Calculated properties

BaSeI (C2/m) by r2SCANh => calculated band gap 1.5 eV
Pb<sub>5</sub>SSe<sub>3</sub>Te (I4mm) by SOGGA => calculated band gap 0.2 eV
WRu3Al2 (P4/mmm), +1% biaxial strain in the (100) plane by HISS => calculated band gap 0.0 eV
AgMgZnGaS<sub>4</sub> (I-4) by HSE06 hybrid DFT => calculated band gap 3.0 eV
WReS<sub>4</sub> (P-6m2) by HSE06+D3(BJ) (remark: doubtful: the run may have ended in a false, metastable or unconverged electronic or spin state) => calculated band gap 0.0 eV
Zn<sub>2</sub>SnGeP<sub>4</sub> (I-4), under +1.2% shear between [100] and [001] by MN15 => calculated band gap 3.1 eV
RhCu (P4/mmm) by DFT-LDA => calculated band gap 0.0 eV
WCu<sub>5</sub>Al<sub>4</sub> (P4/mmm) by HSE06 hybrid DFT => calculated band gap 0.0 eV
NaLi3H4Se4 (C2) by HSE06 hybrid DFT => calculated band gap 3.9 eV
TaRuP (F-43m) by HSE03 => calculated band gap 1.1 eV
CsLiMgO<sub>2</sub> (C2/m) by DFT (PBEsol) => calculated band gap 3.6 eV
NbRuO<sub>4</sub> (Cmmm) by HSE06 hybrid DFT (remark: doubtful: a missing or small moment may come from starting with too little spin, or none) => calculated band gap 0.0 eV